Simulation summary

- Hf2N2Se [P63/mmc]: r²SCAN average volume per atom 14.8 Å^3/atom
- SrCuGe [P6_3/mmc, No. 194]: BEEF-vdW average volume per atom 24.4 Å^3/atom
- LaPdSi [I4_1md, No. 109]: rev-vdW-DF2 average volume per atom 22.2 Å^3/atom
- Mg5HgO6 [P-3m1, No. 164]: r²SCAN average volume per atom 10.1 Å^3/atom
- ordered Hg0.5Cd0.5C2N2S2 [I-4, No. 82]: r²SCAN (remark: doubtful: two programs disagree under PBEsol) average volume per atom 20.5 Å^3/atom
- YScIn2N4 [P2/m], +1.2% biaxial strain in the (001) plane: r²SCAN average volume per atom 13.1 Å^3/atom
- Lu10CuAu [I4/mmm, No. 139], +2.4% uniaxial strain along [001]: HSE06 average volume per atom 28.1 Å^3/atom
- BiGaSO6 [P312, No. 149]: r²SCAN average volume per atom 11.3 Å^3/atom
- In7As2Sb5 [R3m, No. 160], -0.75% uniaxial strain along [11-20]: r²SCAN average volume per atom 33.2 Å^3/atom
- MoRuNi2 [I-4m2, No. 119]: AM05 average volume per atom 12.3 Å^3/atom
- CdHg3TeSe3 [Cm]: Stillinger-Weber (force field) average volume per atom 29.4 Å^3/atom
- RbTlPdF3Br [Pm, No. 6], -1% biaxial strain in the (001) plane: PET-OMat-S (machine-learned potential) average volume per atom 23.9 Å^3/atom